1. Li2AgI3 (P-3m1): optB86b-vdW net magnetization 0.0 μ_B/atom
2. Ni2SbTe3 (P21): r2SCAN+rVV10 net magnetization 0.0 μ_B/atom